{"formula": "ZnGaAlSe3Te", "sg": "P1", "case": "neutral Zn_Ga center, 35-atom simulation cell, with respect to the elemental phases", "xc": "GGA-PBEsol", "E_form [eV]": 0.79}
{"formula": "SrMg2Zn9", "sg": "C2/m", "case": "neutral He interstitial, 36-atom cell, from the pure elements", "xc": "GAM", "remark": "doubtful: it includes the strain energy of another functional's geometry", "E_form [eV]": 2.01}
{"formula": "In7N2PAs4", "sg": "Imm2", "case": "neutral P-on-In antisite (site 1 of 7), 28-atom cell, from the pure elements", "xc": "r²SCAN", "E_form [eV]": 0.71}
{"formula": "Ru2RhCo3Al6", "sg": "Pm", "case": "neutral V_Co center (site 2 of 3), 36-atom simulation cell, with respect to the elemental phases", "xc": "r2SCAN+rVV10", "remark": "doubtful: it includes the strain energy of another functional's geometry", "E_form [eV]": 1.48}
{"formula": "ZrTi2SiO8", "sg": "Cmmm", "case": "neutral V_Si center, 48-atom simulation cell, with respect to the elemental phases", "xc": "r²SCAN", "E_form [eV]": 14.08}
{"formula": "PbSi2C3", "sg": "P3m1", "case": "neutral V_Si center (site 1 of 4), 36-atom simulation cell, with respect to the elemental phases", "xc": "r²SCAN", "E_form [eV]": 2.89}
{"formula": "Sc2AgGa", "sg": "Fm-3m", "case": "neutral C_i center, 32-atom simulation cell, with respect to the elemental phases", "xc": "HSE", "remark": "doubtful: it includes the strain energy of another functional's geometry", "E_form [eV]": 0.54}
{"formula": "Pb4SnSTe4", "sg": "C2/m", "case": "neutral Sn interstitial, 30-atom cell, from the pure elements", "xc": "HSE", "remark": "doubtful: it includes the strain energy of another functional's geometry", "E_form [eV]": 2.54}
{"formula": "Zn8S4Se3Te", "sg": "P3m1", "case": "neutral Se vacancy (site 2 of 3), 48-atom cell, from the pure elements", "xc": "GGA-PBEsol", "E_form [eV]": 3.39}
{"formula": "CaCuBN", "sg": "P4/nmm", "case": "neutral Cu vacancy, 32-atom cell, from the pure elements", "xc": "PET-OMAD-S (machine-learned potential)", "E_form [eV]": 1.00}
{"formula": "MgCdZnSe3", "sg": "P3m1", "case": "neutral V_Zn center, 54-atom simulation cell, with respect to the elemental phases", "xc": "optPBE-vdW", "remark": "doubtful: it includes the strain energy of another functional's geometry", "E_form [eV]": 3.16}
{"formula": "La2Rh4InSn3", "sg": "P-4m2", "case": "neutral In_Sn center (4-fold site), 30-atom simulation cell, with respect to the elemental phases", "xc": "r²SCAN", "E_form [eV]": 0.33}
{"formula": "Pd6Ag5Sn", "sg": "P2/m", "case": "neutral V_Pd center (next to 6 Ag, 4 Pd and 2 Sn), 24-atom simulation cell, with respect to the elemental phases", "xc": "r2SCAN+D3(BJ)", "E_form [eV]": 1.24}
{"formula": "Cu3FeSe4", "sg": "P-43m", "case": "neutral V_Se center, 32-atom simulation cell, with respect to the elemental phases", "xc": "GGA-PBEsol", "E_form [eV]": 2.25}
{"formula": "Sc2Ni3Sn2", "sg": "R3m", "case": "neutral Ni vacancy (11-fold site), 28-atom cell, from the pure elements", "xc": "GGA-PBEsol", "E_form [eV]": 0.79}
{"formula": "Ti4AuSbN2", "sg": "P-6m2", "case": "neutral N vacancy, 32-atom cell, from the pure elements", "xc": "HSE", "remark": "doubtful: it includes the strain energy of another functional's geometry", "E_form [eV]": 3.80}
{"formula": "ordered AlAs0.75Sb0.25", "sg": "I2_12_12_1", "case": "neutral V_Al center (next to 2 As and 2 Sb), 32-atom simulation cell, with respect to the elemental phases", "xc": "PET-OMat-S (machine-learned potential)", "E_form [eV]": 2.86}
{"formula": "Ba3SiCl2", "sg": "Immm", "case": "neutral V_Si center, 30-atom simulation cell, with respect to the elemental phases", "xc": "r2SCAN+rVV10", "E_form [eV]": 1.36}
{"formula": "Ca3ZnO4", "sg": "Pmn2_1", "case": "neutral V_O center (site 2 of 3), 32-atom simulation cell, with respect to the elemental phases", "xc": "r2SCAN+D4", "E_form [eV]": 5.60}
{"formula": "Cu2ZnO4", "sg": "C2/c", "case": "neutral Zn_Cu center, 28-atom simulation cell, with respect to the elemental phases", "xc": "r²SCAN", "E_form [eV]": -0.26}
{"formula": "Sr3Pd4Sb4", "sg": "Pmmm", "case": "neutral Sr_Sb center (3-fold site), 33-atom simulation cell, with respect to the elemental phases", "xc": "r2SCAN+SOC", "remark": "doubtful: it includes the strain energy of another functional's geometry", "E_form [eV]": 1.76}
{"formula": "HfPd14Ag", "sg": "P4/mmm", "case": "neutral V_Pd center (site 1 of 5), 32-atom simulation cell, with respect to the elemental phases", "xc": "AM05", "remark": "doubtful: it includes the strain energy of another functional's geometry", "E_form [eV]": 2.01}
{"formula": "BaLa3Ag4", "sg": "P4/mmm", "case": "neutral V_Ag center, 32-atom simulation cell, with respect to the elemental phases", "xc": "BEEF-vdW", "remark": "doubtful: it includes the strain energy of another functional's geometry", "E_form [eV]": 1.17}
{"formula": "ordered Zr0.5Ti0.5Si0.5Ge0.5", "sg": "Pm", "case": "neutral V_Ti center (7-fold site), 32-atom simulation cell, with respect to the elemental phases", "xc": "GGA-PBEsol", "E_form [eV]": 2.73}
{"formula": "NbFeB4", "sg": "P6/mmm", "case": "neutral O_i center, 24-atom simulation cell, with respect to the elemental phases", "xc": "HSE", "remark": "doubtful: it includes the strain energy of another functional's geometry", "E_form [eV]": 4.17}
{"formula": "In3PSb2", "sg": "P-3m1", "case": "neutral Sb_P center, 24-atom simulation cell, with respect to the elemental phases", "xc": "HSE", "remark": "doubtful: it includes the strain energy of another functional's geometry", "E_form [eV]": 0.19}
{"formula": "ordered Ga0.6Al0.4As0.8Sb0.2", "sg": "Cm", "case": "neutral V_Al center (site 1 of 2), 30-atom simulation cell, with respect to the elemental phases", "xc": "PET-OMat-S+D3(BJ) (machine-learned potential)", "E_form [eV]": 2.90}
{"formula": "CaZn2Al2", "sg": "I4/mmm", "case": "neutral V_Ca center, 25-atom simulation cell, with respect to the elemental phases", "xc": "PET-MAD-S 1.6 (machine-learned potential)", "E_form [eV]": 3.34}
{"formula": "Zr3SSe5", "sg": "P3m1", "case": "neutral O_i center, 36-atom simulation cell, with respect to the elemental phases", "xc": "N12", "remark": "doubtful: it includes the strain energy of another functional's geometry", "E_form [eV]": -1.56}
{"formula": "Hf6Zr2CN7", "sg": "Pmmm", "case": "neutral V_Hf center (site 1 of 4), 32-atom simulation cell, with respect to the elemental phases", "xc": "AM05", "remark": "doubtful: it includes the strain energy of another functional's geometry", "E_form [eV]": 3.14}
{"formula": "Sc2Ga8Al", "sg": "P4/mmm", "case": "neutral V_Al center, 44-atom simulation cell, with respect to the elemental phases", "xc": "GGA-PBEsol", "remark": "doubtful", "E_form [eV]": 0.21}
{"formula": "Pd4Cu5", "sg": "Immm", "case": "neutral V_Pd center, 27-atom supercell, Cu-rich conditions", "xc": "GGA-PBEsol", "E_form [eV]": 1.42}